{"formula": "Rb2ThRe2N6", "sg": "C2/m", "xc": "DFT (r2SCAN)", "CBM effective mass [m_0]": 0.84}
{"formula": "MnY2SbO7", "sg": "Imma", "xc": "r²SCAN+U", "CBM effective mass [m_0]": 1.20}
{"formula": "CdRbGeAs2", "sg": "P-1", "xc": "r²SCAN+rVV10", "CBM effective mass [m_0]": 0.46}
{"formula": "PaCa2Tl3S6", "sg": "C2/m", "xc": "r²SCAN+rVV10", "CBM effective mass [m_0]": 29.00}
{"formula": "C6H13N3O11P2Zn2", "sg": "P-1", "xc": "r²SCAN+rVV10", "CBM effective mass [m_0]": 48.00}
{"formula": "CrLiCl4", "sg": "Imma", "xc": "r²SCAN+U", "CBM effective mass [m_0]": 2.30}
{"formula": "SrBi2IrO6", "sg": "P21/c", "xc": "DFT (r2SCAN)", "CBM effective mass [m_0]": 7.80}
{"formula": "Cs3Sb2Br3Cl6", "sg": "P-3m1", "xc": "r²SCAN+rVV10", "CBM effective mass [m_0]": 0.83}
{"formula": "HfSrK2H8", "sg": "I-4", "xc": "DFT (r2SCAN)", "CBM effective mass [m_0]": 0.85}
{"formula": "C4H4O2N2", "sg": "P21/c", "xc": "r²SCAN+rVV10", "CBM effective mass [m_0]": 2.40}
{"formula": "TcThRbN4", "sg": "P21/m", "xc": "DFT (r2SCAN)", "CBM effective mass [m_0]": 1.70}
{"formula": "HfSbH", "sg": "P-6m2", "xc": "DFT (r2SCAN)", "CBM effective mass [m_0]": 0.48}